Simulation summary

At the PBE+D3(BJ) level, ZrBr3Cl in P1 shows a mean nearest-neighbor distance dNN(Br) of 2.566 Å.